Compound & Case & Method & Remark & Log10 of the equilibrium fractional coverage by the intact molecule, ignoring reactions (250 °C) \\
\hline
clean TiN (100) facet & bis(ethylcyclopentadienyl)ruthenium adsorbed on a full inhibitor layer of butylphosphonic acid (bound by BuPO3H2 → PC4H10O3* + ½ H2; 5.6 per nm²), less one molecule per cell,, 1.78 nm² cell, gas at 10 Pa & transition-state theory on rev-vdW-DF2//r2SCAN+rVV10 & not checked against measurements; with estimated vibrations & -10.0 \\